Computed values

cubic CdSe(110) with a cubic CuI(110) overlayer, fit 2 by r²SCAN+rVV10 (remark: this method missed its lab check) → hole barrier from CuI into CdSe 1.16 eV, electron barrier from CdSe into CuI 1.77 eV